DFT results

AcRhSbO (P4/nmm, #129)
functional: r²SCAN
absorption cross section per unit volume of a small sphere in water from 400 to 700 nm: 15 μm²/μm³
absorption cross section per unit volume of a small sphere in water from 700 to 1350 nm: 8.2 μm²/μm³

CrPd15Sn4 (P4/mmm)
functional: r²SCAN
distance between the nearest chromium and palladium atoms: 2.75 Å
shortest Pd–Pd distance: 2.75 Å
distance between the nearest palladium and tin atoms: 2.82 Å

Rb<sub>2</sub>C<sub>6</sub>O<sub>4</sub>Br<sub>2</sub>·2H<sub>2</sub>O (P2<sub>1</sub>/c, #14)
functional: r2SCAN+rVV10
hole effective mass along the b axis: 1.4 m_0
effective mass of holes in the a direction: 12 m_0

Rb<sub>2</sub>H<sub>7</sub>P<sub>3</sub>O<sub>9</sub> (P-1, #2)
functional: r²SCAN
B/G: 2.47
v<sub>l</sub>: 3.17 km s⁻¹
v<sub>t</sub>: 1.63 km s⁻¹
average sound velocity: 1.82 km s⁻¹
Debye temperature (Θ<sub>D</sub>): 227 K
κ<sub>L</sub>,min: 0.63 W/(m·K)

Ca<sub>2</sub>ScRh<sub>4</sub>Sb<sub>3</sub> (P-4m2, #115)
functional: r²SCAN
incompressibility: 110 GPa

Y3Cu4As4O2 (I4/mmm)
functional: r²SCAN
interband imaginary permittivity ε″ at 0.5 eV: 14
interband imaginary permittivity ε″ at 0.75 eV: 29
interband imaginary permittivity ε″ at 1 eV: 16
interband imaginary permittivity ε″ at 1.25 eV: 6.1
interband imaginary permittivity ε″ at 1.5 eV: 5.7
interband imaginary permittivity ε″ at 2 eV: 23

BiNpO<sub>4</sub>(OH)<sub>2</sub> (P-1, #2)
functional: r²SCAN
V/N: 12.9 Å3/atom

Ni<sub>2</sub>RhSb (I-4m2, #119)
functional: r²SCAN
mean Bader charge on nickel atoms: 0.02 e
mean Bader charge on rhodium atoms: -0.49 e
mean Bader charge on antimony atoms: 0.45 e

Cs<sub>2</sub>BaNpO<sub>5</sub> (Immm, #71)
functional: r²SCAN
hull distance: 29 meV/atom
cohesive energy E<sub>c</sub>: 5.16 eV atom⁻¹
calculated density: 6.41 g/cc
formation enthalpy with spin-orbit coupling: -2.748 eV atom⁻¹

NbNi<sub>9</sub>Ga<sub>2</sub> (P4/mmm, #123)
functional: r²SCAN
average Bader volume of Nb: 11.9 Å³
average Bader volume of Ni: 11.4 Å³
average Bader volume of Ga: 11.1 Å³

LaAuTe (P4/nmm, #129)
functional: r2SCAN+rVV10
heat of formation: -1.31 eV atom⁻¹

Ca<sub>3</sub>Au<sub>4</sub> (R-3, #148)
functional: r²SCAN
unscreened intraband plasma energy: 3.57 eV
minimum unscreened ħω_p over polarizations: 3.48 eV
lowest bulk plasmon energy: 10.92 eV
localized surface plasmon resonance quality factor −ε<sub>1</sub>/ε<sub>2</sub> at 633 nm: 0.34
solar absorptance α<sub>s</sub> (opaque): 38 %
VLT (10 nm film): 32 %

CsTl<sub>2</sub>Br<sub>4</sub> (Cmcm, #63)
functional: r2SCAN+rVV10
Re(ε) at 633 nm: 3.7
absorptive part ε<sub>2</sub> of the complex permittivity for 633 nm light: 2.5

Rb<sub>3</sub>Pr<sub>2</sub>BiS<sub>6</sub> (C2/m, #12)
functional: r2SCAN+rVV10
mean Bader charge on rubidium atoms: 0.80 e
mean Bader charge on praseodymium atoms: 1.97 e
mean Bader charge on bismuth atoms: 1.38 e
mean Bader charge on sulfur atoms: -1.29 e

Ba<sub>2</sub>Pt<sub>4</sub>Ge<sub>3</sub>As (P-4m2, #115)
functional: r²SCAN
absorption cross section per unit volume of a small sphere in water from 400 to 700 nm: 26 μm²/μm³
absorption cross section per unit volume of a small sphere in water from 700 to 1350 nm: 5.6 μm²/μm³

Hf<sub>3</sub>Mn<sub>8</sub>Al (Cm, #8)
functional: r²SCAN
magnetization: 0.010 T
spin polarization P at the Fermi energy: -9 %